Calculated properties

Task: estimate the r2SCAN result for AmO<sub>6</sub>PdSr<sub>2</sub> (P2<sub>1</sub>/c, monoclinic).
Answer: atomic volume 13.8 Å³/atom

Task: estimate the r²SCAN+rVV10 result for C<sub>17</sub>H<sub>13</sub>NO<sub>3</sub> (P-1, triclinic).
Answer: atomic volume 9.1 Å³/atom